DFT results

Within LAK on r2SCAN geometries, an O atom (neighbours Ga at 1.80 Å (which has 3 O), Zn at 1.89 Å (4 O), Zn at 1.96 Å (4 O); 2.88 Å from the defect) at an O vacancy holding one H (charge 0; as H on metal; the missing O was bonded to 1 Ga and 3 Zn; nearest metals Ga at 1.6 Å, Zn at 1.8 Å, Zn at 2.2 Å, Zn at 3.7 Å and Zn at 3.8 Å) in low-density a-InGaZnO4 model with ρ = 4.75 g·cm⁻³ (remark: not checked against measurements; a learned potential made the glass; this form is never the stable one in HSE06) is found to have an isotropic ¹⁷O hyperfine coupling of -66.8 MHz, a principal ¹⁷O hyperfine value (smallest in size) of -51.0 MHz, a principal ¹⁷O hyperfine value (middle in size) of -51.7 MHz and a principal ¹⁷O hyperfine value (largest in size) of -97.7 MHz.